[PBE] Re₂WS₆, 2D form: largest local spin magnetic moment μ_spin = 0.468 μ_B